First-principles data

## InGaZnO4 quenched into the amorphous state at 270 K ps⁻¹, O atom (bonded to 1 Ga and 3 Zn; 3.07 Å from the defect) at an O vacancy (charge +2; the missing O was bonded to 1 In, 1 Ga and 2 Zn; nearest metals In at 2.2 Å, Ga at 2.4 Å, Zn at 2.4 Å, Zn at 2.5 Å and In at 3.6 Å)
DFT-r2SCAN results
remark: not checked against measurements; a learned potential made the glass; without the cell's charged background, about 0.2 eV higher per unit of positive charge; with the core hole its sign may differ
initial-state O 1s binding energy relative to the average for oxygen in the defect-free film: 0.40 eV
O 1s BE shift (initial state only, same atom, defective minus pristine): 0.17 eV